Calculated properties

compound, space group, case, theory, DOS near EF (about ±0.4 eV) [states/eV per atom]
Sn3Si2, R-3m, "neutral Si vacancy (next to 4 Sn), 30-atom cell", DFT-PBE, 0.235